First-principles data

[DD-PBE0 on HSE06 geometries] alpha-quartz germania in P3121, aluminum–phosphorus complex (AlGe–PGe), charge +1, spin 1/2, about C1 symmetry, nucleus: Ge with 4 O at 1.72 to 1.83 Å, 1.83 Å from the atom with the most spin (remark: HSE06, which gave the structure, may spread the hole too far; the isotropic part lacks core polarization): isotropic component of the germanium-73 hyperfine tensor = 13.7 MHz, ⁷³Ge axial hyperfine parameter b (defined by A∥ = a + 2b) = 0.44 MHz
[HSE] germanium, iron interstitial defect (Fe(i)), at the measured lattice, charge +1, spin 3/2, about C3v symmetry, nucleus: Ge with 4 Ge at 2.44 to 2.45 Å, 4.75 Å from the atom with the most spin, mean of 3 alike (remark: the isotropic part lacks core polarization): isotropic component of the germanium-73 hyperfine tensor = -1.46 MHz, ⁷³Ge axial hyperfine parameter b (defined by A∥ = a + 2b) = -0.14 MHz
[PBEsol on HSE06 geometries] zincblende SiGe, tin–vacancy complex (SnGe–VSi), an ordered alloy, charge +1, spin 1/2, about Cs symmetry, nucleus: Ge with 3 Si at 2.40 to 2.44 Å, 3.86 Å from the atom with the most spin, mean of 2 alike (remark: sensitive to the k-mesh; rough, as it's sensitive to the k-mesh; the isotropic part lacks core polarization): isotropic component of the germanium-73 hyperfine tensor = -16.0 MHz, ⁷³Ge axial hyperfine parameter b (defined by A∥ = a + 2b) = -2.36 MHz
[HSE] wurtzite AlN in P63mc, Ge on Al's site next to interstitial H, charge -1, spin 1/2, about Cs symmetry, nucleus: Ge with 1 H at 1.66 Å and 3 N at 2.01 to 2.10 Å, part of the defect and with the most spin (remark: this charge is never the stable one; the isotropic part lacks core polarization): isotropic component of the germanium-73 hyperfine tensor = -973 MHz, ⁷³Ge axial hyperfine parameter b (defined by A∥ = a + 2b) = -4.86 MHz
[HSE] β-Ga2O3 in C2/m, Fe on Ga's site next to Ge on Ga's site, charge 0, spin 2, on the Ga site with 4 O at a mean 1.84 Å and the Ga site with 6 O at a mean 2.00 Å, about C1 symmetry, nucleus: Ge with 4 O at 1.73 to 1.78 Å, part of the defect, 3.32 Å from the atom with the most spin (remark: the isotropic part lacks core polarization): isotropic component of the germanium-73 hyperfine tensor = -0.34 MHz, ⁷³Ge axial hyperfine parameter b (defined by A∥ = a + 2b) = 0.06 MHz
[r²SCAN on HSE06 geometries] monoclinic zirconium dioxide, fluorine–germanium complex (FO–GeZr), charge 0, spin 1/2, on the O site with 3 Zr at a mean 2.09 Å, about C1 symmetry, nucleus: Ge with 4 O at 1.83 to 2.23 Å, part of the defect and with the most spin (remark: this charge is never the stable one; the isotropic part lacks core polarization): isotropic component of the germanium-73 hyperfine tensor = -1079 MHz, ⁷³Ge axial hyperfine parameter b (defined by A∥ = a + 2b) = -13.8 MHz
[HSE] hexagonal lanthana, germanium–vacancy complex (GeLa–VLa), charge -1, spin 1/2, about C1 symmetry, nucleus: Ge with 4 O at 1.76 to 1.79 Å, part of the defect, 3.37 Å from the atom with the most spin (remark: this charge is never the stable one; the isotropic part lacks core polarization): isotropic component of the germanium-73 hyperfine tensor = 2.23 MHz, ⁷³Ge axial hyperfine parameter b (defined by A∥ = a + 2b) = -0.09 MHz
[DD-PBE0 on HSE06 geometries] carbon in Fd-3m, germanium–carbon complex (Ge(C)–C(i)), charge -1, spin 1/2, about Cs symmetry, nucleus: Ge with 5 C at 1.80 to 2.08 Å, part of the defect, 2.43 Å from the atom with the most spin (remark: the isotropic part lacks core polarization): isotropic component of the germanium-73 hyperfine tensor = -1.02 MHz, ⁷³Ge axial hyperfine parameter b (defined by A∥ = a + 2b) = -0.15 MHz